Formula & Space group & Method & Result \\
\hline
Ba$_2$CaTe$_2$ & P4/mbm & r2SCAN+rVV10 & percentage of solar radiation absorbed by an opaque slab 72 %; VLT (10 nm film) 71 %; width of the photon-energy range with hyperbolic dispersion 0.00 eV; mean interband ε″ (800–2500 nm) 9.3 \\
Mn$_2$AlO$_4$ & Pnma & r2SCAN+U shifted to the HSE06 gap & static index of refraction (electronic only) 2.14; electronic contribution to the dielectric constant 4.59; refractive index n (λ = 589 nm) 2.44; zero-frequency electronic birefringence Δn(0) 0.250; birefringence at 589 nm 0.340; photon energy at which the direct absorption coefficient reaches 1 μm⁻¹ 1.87 eV \\
Ta$_2$WCu & P4/mmm & r²SCAN & average Bader charge of Ta 0.80 e; average Bader charge of W -0.77 e; average Bader charge of Cu -0.83 e \\
WPt$_4$Cu$_3$ & I4/mmm & r²SCAN & ΔE$_f$ -0.20 eV per atom \\
ScMg$_2$ & P6/mmm & r²SCAN & colour parameter L* 84; CIE 1976 a* coordinate -6; b* coordinate in CIELAB colour space 16; C* value in CIELAB color space 17 \\
C$_{24}$H$_{28}$I$_2$N$_4$Pd & P$\bar{1}$ & r2SCAN+rVV10 & distance to the convex hull 166 meV atom⁻¹; cohesive energy per atom 4.76 eV per atom; D$_{calc}$ 1.94 g cm⁻³; energy of formation including the spin-orbit interaction -0.061 eV per atom \\
Zr$_6$GeTe$_2$ & P$\bar{6}$2m & r²SCAN & mean atomic volume 21.8 Å3/atom \\
Ba$_2$Au$_4$Ga$_3$Si & P$\bar{4}$m2 & r²SCAN & gallium 4p occupation number per atom 2.5; centre of gravity of the occupied Ga 4p states with respect to the Fermi energy -2.95 eV; silicon 3p occupation number per atom 3.1; centre of gravity of the occupied Si 3p states with respect to the Fermi energy -3.03 eV \\
Ca$_6$Pd$_2$In & Immm & r²SCAN & electronic density of states at the Fermi level N(E$_F$) 0.59 per eV per atom \\
Co$_5$MnO$_{12}$ & C2/m & HSE06 & size of the largest magnetic moment inside any manganese atomic sphere 2.64 Bohr magnetons; size of the largest magnetic moment inside any cobalt atomic sphere 1.04 Bohr magnetons \\
Y$_3$Ni$_2$Ge$_4$ & C2/m & r²SCAN & interband ε$_2$ at 0.5 eV 50; interband ε$_2$ at 0.75 eV 44; interband ε$_2$ at 1 eV 26; interband ε$_2$ at 1.25 eV 23; interband ε$_2$ at 1.5 eV 19; interband ε$_2$ at 2 eV 12 \\
Mg$_7$Pd$_2$Ga$_2$ & C2/m & r²SCAN & K$_0$ 66 GPa \\
Sc3MgZr4 & P-1 & r²SCAN & mean atomic volume 23.8 Å3/atom \\
BiTiS$_2$ & R$\bar{3}$m & r²SCAN & elastic constant C$_{11}$ 132 GPa; elastic constant C$_{12}$ 41.5 GPa; elastic constant C$_{13}$ 34.0 GPa; elastic constant C$_{33}$ 181 GPa; elastic constant C$_{44}$ 7.0 GPa; elastic constant C$_{14}$ -0.4 GPa \\
Fe$_3$Co & P$\bar{1}$ & r²SCAN & average Bader volume of Fe 11.3 Å^3; average Bader volume of Co 11.9 Å^3 \\
Rb$_2$MgH$_3$F & Immm & r2SCAN shifted to the HSE06 gap & refractive index for 589 nm light polarised parallel to the a-axis 1.69; n (E ∥ b, λ = 589 nm) 1.63; index of refraction along c at a wavelength of 589 nm 1.68 \\
KMnVS$_3$ & Cmcm & r2SCAN shifted to the HSE06 gap & refractive index for 589 nm light polarised parallel to the a-axis 2.15; n (E ∥ b, λ = 589 nm) 2.44; index of refraction along c at a wavelength of 589 nm 2.14 \\
BaAgTaSe4 & P21/m & r2SCAN+rVV10 & barycentre of the filled part of the Se 4p band referenced to the valence band edge E$_v$ -2.28 eV \\
Hf3Zr3RhBi2 & P-62m & r²SCAN & mean atomic volume 22.2 Å3/atom \\
Y$_{16}$Mg$_3$Ir$_4$Al & R3m & r²SCAN & electronic density of states at the Fermi level N(E$_F$) 0.84 per eV per atom \\
Al1 Co1 F5 & C2/m & r2SCAN+U shifted to the HSE06 gap & photon energy at which the direct absorption coefficient reaches 1 μm⁻¹ 6.28 eV; calculated absorption onset relative to the band gap 1.11 eV; photon energy at which the direct absorption coefficient reaches 10 μm⁻¹ 7.77 eV; α$_{dir}$(589 nm) 0.00 per μm; ideal PCE at 0.5 μm absorber thickness (direct transitions only) 0.0 % \\
TbCoSi$_2$ & Cmcm & r²SCAN & Co–Si nearest-neighbor distance 2.21 Å; Tb–Si nearest-neighbor distance 3.02 Å \\
HfZrO4 & I41md & r²SCAN & hydrostatic pressure coefficient of the energy gap 14.4 meV/GPa; calculated derivative of the band gap with respect to ln V -3.12 eV; calculated dE_g^dir/d ln V -3.12 eV; hydrostatic bulk modulus 216 GPa \\
EuNi$_5$ & P6/mmm & r²SCAN & Ni–Ni nearest-neighbor distance 2.41 Å; Eu–Ni nearest-neighbor distance 2.85 Å \\